Si in Fd-3m, zinc interstitial at the Lomer edge dislocation, Burgers vector 1/2⟨110⟩, line along ⟨110⟩, glide plane (001), core structure: 5/7 ring, one defect per 15.4 Å of line | r2SCAN meta-GGA (remark: this method missed its lab check; the crystal between the cell's cores is strongly sheared) | defect–dislocation binding energy at midgap E$_F$, q = 0 at the core and q = +1 in the bulk, positive for attraction: 1.29 eV | defect–dislocation binding energy for q = 0, positive for attraction: 1.30 eV